compound  symmetry  case  method  remark  result
orthorhombic Cs₂TeOF₄  #63  neutral interstitial O, 32-atom simulation cell  DFT (r2SCAN)  -  calculated widest gap near the Fermi level 4.261 eV; calculated gap between filled and empty levels 4.261 eV
Ge6S3Se2Te  Cm  -  hybrid DFT (HSE06)  doubtful: it relaxed to a cell whose proportions differ from the given one's by over 8%  calculated widest gap near the Fermi level 1.214 eV; calculated gap between filled and empty levels 1.214 eV
cubic Ba₂ScBiO₆  #225  Hf-on-Bi substitution, 1/4 substitution  DFT (PBEsol)  -  calculated widest gap near the Fermi level 1.831 eV; calculated gap between filled and empty levels 0.000 eV
monoclinic Hf₂ZrTiSe₈  #12  -  r2SCAN+rVV10  -  calculated widest gap near the Fermi level 0.317 eV; calculated gap between filled and empty levels 0.317 eV
orthorhombic W₂Se₃Te  #25  -  HISS  -  calculated widest gap near the Fermi level 1.307 eV; calculated gap between filled and empty levels 1.307 eV
monoclinic MgCd₂Zn₄O₇  #8  neutral O vacancy (site 5 of 7), 42-atom simulation cell  hybrid DFT (HSE06)  -  calculated widest gap near the Fermi level 1.583 eV; calculated gap between filled and empty levels 1.583 eV
rhombohedral Ga₇P₃As₄  #146  -  DD-RSH-CAM  -  calculated widest gap near the Fermi level 1.912 eV; calculated gap between filled and empty levels 1.912 eV
NaBaGaF6  P312  -  HSEsol  -  calculated widest gap near the Fermi level 8.366 eV; calculated gap between filled and empty levels 8.366 eV
tetragonal LiCa₂NSe  #123  Ge-on-N substitution, 1/8 substitution  hybrid DFT (HSE06)  -  calculated widest gap near the Fermi level 0.547 eV; calculated gap between filled and empty levels 0.000 eV; net spin moment of the cell 1 μB; largest spin moment on one atom 0.263 μB
orthorhombic HgZn₃SeTe₃  #38  -  HISS  -  calculated widest gap near the Fermi level 1.202 eV; calculated gap between filled and empty levels 1.202 eV
triclinic YPSe₄  #2  S-on-Se substitution (site 1 of 4), 1/16 substitution  revPBE0  -  calculated widest gap near the Fermi level 2.826 eV; calculated gap between filled and empty levels 2.826 eV
trigonal Pb₆S₂Se₃Te  #164  -  DFT (PBEsol)  -  calculated widest gap near the Fermi level 0.249 eV; calculated gap between filled and empty levels 0.249 eV